DFT results

Task: estimate the PBEsol result for Ti3TaNbRu5 (Pm).
Answer: mean atomic volume 14.6 Å³/atom

Q: What does HSE06@PBE give for the (11-20) surface of InAlCTe (R3m) (7.7 Å film)?
A: The electron affinity is 3.69 eV.

Task: estimate the PET-OMat-S (machine-learned potential) result for Ag6LiInS4 (I222) (remark: doubtful: it relaxed to a cell whose proportions differ from the given one's by over 8%).
Answer: mean atomic volume 24.5 Å³/atom

Task: estimate the PBE result for the (110) surface of Fe3Ni2 (I4/mmm) (5.3 Å film).
Answer: surface energy γ 2.38 J m-2

Q: What does PBE give for Ge substituting for P (site 2 of 5) in In7N2P5 (Cm) (10% Ge)?
A: The unit cell dimension a is 13.33 Å, the b lattice parameter is 4.009 Å, the cell parameter along the c axis is 12.18 Å, the doped-site bond distance d_avg, averaged over the 4 nearest neighbours is 2.626 Å and the lattice volume change on a per-atom basis is 0.930 %.

Q: What does r2SCAN give for a 2D form of Ga2TeSe (P3m1) (1-layer slab) (remark: doubtful)?
A: The electron affinity is 4.03 eV.

Q: What does PBE+D3(BJ) give for a sheet of 4H-SnS2 (P63mc) (4 layers) (remark: doubtful)?
A: The electron affinity is 5.35 eV.
In the lab, SnS2 (P-3m1) shows an electron affinity of 4.2 eV.

Q: What does PET-OMat-S (machine-learned potential) give for Rh2CdSn (Fm-3m)?
A: The formation energy is -0.33 eV atom⁻¹.